DFT results

crystal	space group	functional	d_NN(Ga–Ga) [Å]	first-neighbor distance r(Mg–Ga) [Å]
MgGa6	P4/mmm	r2SCAN	2.72	2.87